Calculated properties

[DFT (LDA)] Ta2NbV2N5 (P3m1): DOS near E_F (about ±0.4 eV) = 0.173 states/eV per atom
[DFT-PBEsol] MnFe3Co (Cmmm), (100) surface, 7.9 Å film (remark: doubtful): surface energy per unit area = 2.8 J/m²
[DFT-HSE06] Co2AlSi2 (P-3m1), As substituting for Co, 16.7% As: DOS near E_F (about ±0.4 eV) = 0.236 states/eV per atom
[DFT-r2SCAN] As2 Sr4 Te1 (I41/amd, tetragonal), neutral missing arsenic atom, cell size N_atoms = 28 (remark: doubtful): calculated largest energy gap near the Fermi level = 0.616 eV
[r2SCAN+rVV10] Co1 Sb1 Zn1 (F-43m, cubic): DOS near E_F (about ±0.4 eV) = 0.725 states/eV per atom
[MS0] calcium thiosilicate (Fddd, orthorhombic), yttrium on the calcium site, substituted fraction x = 1/8: calculated HOMO-LUMO energy gap ΔE_HL = 0.000 eV
[DFT-PBEsol] (1 0 0)-oriented Ag2 Ga1 Sr2 surface (C2/c, monoclinic), film thickness 20.0 Å: workfunction = 2.5 eV
[DFT-PBEsol] Au9Cu (P2/m): calculated electronic band gap = 0.0 eV